First-principles data

| Compound | Case | Functional | Remark | Internal electric field along the film normal (positive along the polarization) [MV/cm] |
|---|---|---|---|---|
| ferroelectric Pca2_1 Hf0.5Zr0.5O2(001) film sandwiched between W(110) electrodes under short-circuit conditions | 8-cation-plane ordered-alloy film, bcc W electrodes strained to the film's in-plane lattice, abrupt monodomain model, P referenced to cubic fluorite, top electrode's interfacial plane replaced by Pt, polarization directed away from the top interface | PBEsol on r2SCAN+rVV10 geometries | not checked against measurements; an electrode reconstructed | -1.1 |
| a shorted capacitor of polar (Pca21) Hf0.5Zr0.5O2 (001) between Mo(110) electrodes | 8 cation planes thick, ordered alloy, bcc Mo strained to fit the film, abrupt single-domain model, polarization counted from cubic fluorite, with Nb in place of the metal of the electrode's first plane at its top interface, polarized away from the top interface | LDA on r2SCAN+rVV10 geometries | not checked against measurements | 3.1 |